First-principles data

Task: estimate the GGA-PBEsol result for Sr2Mn4SiGe3 (No. 38) (remark: doubtful: it relaxed to a cell whose proportions differ from the given one's by over 8%).
Answer: SrMn2Ge2–SrMn2Si2 mixing energy (I4/mmm endmembers as reference) -1.623 meV atom⁻¹, ν (Hill average) 0.210, longitudinal wave velocity of the polycrystalline aggregate 5.071 km s⁻¹, polycrystalline shear wave velocity 3.073 km s⁻¹ and Debye temperature from elastic wave velocities 387.4 K